Computed values

1. β-silicon nitride (P6₃/m), Mg–Si complex (Mg_Si–Si_N), at the N site with 3 Si neighbors (average distance 1.74 Å), spin moment 0 μB in the -1 charge state and 1 μB in the -2 charge state, with the -1 charge state in a metastable structure: HSE06 + one-dimensional multiphonon theory (remark: from an extrapolated curve; depends on where the coupling is taken; such values missed their lab check badly, and real capture can be far faster) direct multiphonon capture cross-section at 300 K (electron capture at charge -1) 2.2e-18 cm², direct multiphonon capture cross-section at 150 K (electron capture at charge -1) 3e-19 cm², direct multiphonon capture cross-section at 450 K (electron capture at charge -1) 5.5e-18 cm², direct multiphonon capture coefficient at 300 K (electron capture at charge -1) 3e-11 cm³/s, activation energy of the capture cross-section near 300 K (electron capture at charge -1) 0.06 eV
2. 4H-silicon carbide, P–vacancy complex (P_C–V_C), h-site C next to h-site C, N↑ − N↓ equivalent to 1 μB with defect charge 0 and 0 μB with defect charge -1: r2SCAN + one-dimensional multiphonon theory with HSE06 coupling (remark: one charge is never the lowest (negative U); the carrier changes its orbital on the way; from an extrapolated curve; other routes probably dominate; such values missed their lab check badly, and real capture can be far faster) direct multiphonon capture cross-section at 300 K (hole capture at charge -1) 2.5e-19 cm²
3. α-alumina, Pt interstitial, total magnetic moment 0 μB for q = +2 and 1 μB for q = +1: r2SCAN + one-dimensional multiphonon theory with HSE06 coupling (remark: other routes probably dominate; such values missed their lab check badly, and real capture can be far faster) direct multiphonon capture cross-section at 300 K (electron capture at charge +2) 2e-22 cm², direct multiphonon capture cross-section at 300 K (hole capture at charge +1) 2.6e-21 cm²
4. rutile TiO2 (P42/mnm), Ir on Ti's site, net spin 2 μB at charge +1 and 1 μB at charge 0: r2SCAN + one-dimensional multiphonon theory with HSE06 coupling (remark: depends on the cell's size; other routes probably dominate; depends on where the coupling is taken; such values missed their lab check badly, and real capture can be far faster) direct multiphonon capture cross-section at 300 K (electron capture at charge +1) 6.7e-19 cm²
5. wurtzite gallium nitride (P6₃mc), F–S complex (F_N–S_N), spin-polarized, total moment 0 μB at charge state +3 and 1 μB at charge state +2, not the lowest-energy structure but a metastable one at charge state +3: DD-r2SCAN + one-dimensional multiphonon theory with HSE06 coupling (remark: one charge is never the lowest (negative U); the pair isn't bound at some charges; one vibration describes it poorly; from an extrapolated curve; near or past the s-wave limit, so it only shows fast capture; such values missed their lab check badly, and real capture can be far faster) direct multiphonon capture cross-section at 300 K (electron capture at charge +3) 1e-11 cm²
6. diamond cubic silicon (Fd3̄m), Sn–Zn complex (Sn_Si–Zn_Si), total magnetic moment 1 μB for q = -1 and 0 μB for q = -2: HSE06 + one-dimensional multiphonon theory (remark: such values missed their lab check badly, and real capture can be far faster) direct multiphonon capture cross-section at 300 K (electron capture at charge -1) 1.6e-17 cm², direct multiphonon capture cross-section at 150 K (electron capture at charge -1) 6.9e-18 cm², direct multiphonon capture cross-section at 450 K (electron capture at charge -1) 2.1e-17 cm², direct multiphonon capture coefficient at 300 K (electron capture at charge -1) 3.3e-10 cm³/s, activation energy of the capture cross-section near 300 K (electron capture at charge -1) 0.02 eV
7. wurtzite aluminum nitride, Re incorporated on the Al sublattice, spin-polarized, total moment 0 μB at charge state 0 and 1 μB at charge state -1, not the lowest-energy structure but a metastable one at charge state -1: HISS + one-dimensional multiphonon theory with HSE06 coupling (remark: from an extrapolated curve; such values missed their lab check badly, and real capture can be far faster) direct multiphonon capture cross-section at 300 K (electron capture at charge 0) 4.6e-17 cm²